First-principles data

α-cristobalite SiO2(101) with 4.9 single silanols per nm², C atom (in C3H9O3Si; bonded to 2 H, O and Si) of the adsorbed product of the step O-SiMe3* + O3 → O-SiMe2(CH2-OOOH)* (earlier: SiMe3(NMe2) binds at O-H and loses NMe2 as HNMe2), coverage 0.61 per nm² / PBEsol ΔSCF on r²SCAN+rVV10 geometries (remark: its lab check passed, but had no case like this; the product may have lower forms) / C 1s BE (vs. E_vac of the adsorbate-free surface, one-point calibration to experiment): 291.36 eV